Calculated properties

compound & case & functional & remark & result \\
\hline
Ga₂O₃ in the amorphous phase & Ga atom (bonded to 5 O; 3.77 Å from the defect) at interstitial H (charge +1; as a hydroxyl; nearest metals Ga at 2.3 Å, Ga at 2.6 Å, Ga at 2.7 Å, Ga at 2.7 Å and Ga at 2.9 Å) & LAK on r2SCAN geometries & such values missed their lab check; a learned potential made the glass & quadrupole coupling C_Q of ⁷¹Ga -16.9 MHz \\
monoclinic HfO₂ with a fluorinated (001) face carrying bridging fluorine at an areal density of 7.6 nm⁻² & Cl atom (bonded to Al, and to Hf of the surface; one of 2 alike) of intact adsorbed AlCl3, at a coverage of 0.95/nm² & HSE06 ΔSCF on r2SCAN+rVV10 geometries & its lab check passed, but had no case like this; one of several forms of this termination; the surface is metastable, as it has a lower form & core-level Cl 2p3/2 binding energy (from the vacuum level of the adsorbate-free surface, calibrated to one measured line) 204.84 eV \\
the gas-phase dissociative ionization e⁻ + ReOF4 → ReOF3⁺ + F + 2 e⁻ & - & CCSD(T)//ωB97X-D3(BJ) & not checked against measurements; some of this molecule's thresholds have a large triples correction & thermochemical threshold energy at 0 K 14.36 eV \\
Pca2_1 Hf₀.₅Zr₀.₅O₂(111) ferroelectric capacitor with Rh(111) electrodes under short-circuit boundary conditions & 6 cation planes thick, ordered alloy, fcc Rh strained to fit the film, abrupt single-domain model, polarization counted from cubic fluorite, with 1/2 O removed for each outermost cation at its top interface & RPBE on r2SCAN+rVV10 geometries & not checked against measurements; such voltages were far off in lab checks, mostly with the wrong sign & built-in voltage (top electron barrier minus bottom, at zero displacement field) -0.21 V \\